First-principles data

bare Mo(110) following fluorine adsorption, 4.8 × 10¹⁴ cm⁻² F added, periodic surface cell, 0.84 nm² in area by r²SCAN+rVV10 (remark: from a provisional projection) -> initial-state average ICOHP of the back bonds to Mo left unbroken, for surface Mo that gains 1 added F neighbours -2.27 eV, mean ICOHP per intact Mo–Mo back bond in the modified surface, surface Mo carrying 1 added F -2.18 eV